Simulation summary

DD-PBE0 on HSE06 geometries gives a defect pair of a fluorine atom occupying an oxygen lattice site and a tungsten atom occupying a hafnium lattice site in ordered Hf$_{0.5}$Zr$_{0.5}$O$_2$ in Pc, monoclinic (polar orthorhombic phase, Hf and Zr in alternate (001) planes, charge 0, spin 3/2, on the O site with 2 Hf and 1 Zr at a mean 2.11 Å, about C1 symmetry, nucleus: Zr with 7 O at 2.04 to 2.25 Å, 3.35 Å from the atom with the most spin) a Voronoi spin population of the atom of 0.009 electrons.

r2SCAN on HSE06 geometries predicts that a technetium atom occupying a hafnium lattice site in monoclinic HfO$_2$ (charge -2, spin 1/2, about C1 symmetry, nucleus: Hf with 7 O at 2.03 to 2.27 Å, 3.13 Å from the atom with the most spin) has a Voronoi spin population of the atom of 0.000 electrons.

HSE06 gives a defect pair of an aluminum atom occupying a magnesium lattice site and a boron atom occupying a magnesium lattice site in MgO (charge +1, spin 1/2, about Cs symmetry, nucleus: Al with 6 O at 1.91 to 2.07 Å, part of the defect, 3.5 Å from the atom with the most spin) a Voronoi spin population of the atom of -0.001 electrons.

PBEsol on HSE06 geometries predicts that a defect pair of a carbon atom occupying a nitrogen lattice site and a magnesium atom occupying a silicon lattice site in beta-Si$_3$N$_4$ (charge 0, spin 1/2, on the N site with 3 Si at a mean 1.73 Å, about C1 symmetry, nucleus: Si with 4 N at 1.71 to 1.89 Å, 2.68 Å from the atom with the most spin) has a Voronoi spin population of the atom of 0.011 electrons.